First-principles data

Formula, Case, Theory, Remark, ΔE relative to the rocksalt (B1) structure [meV per formula unit]
16-formula-unit wurtzite SrO supercell with 1 Be_Sr, no external stress, HSE06 on r²SCAN+rVV10 geometries, not checked against measurements; the wurtzite cell's phonons weren't tested, 113.6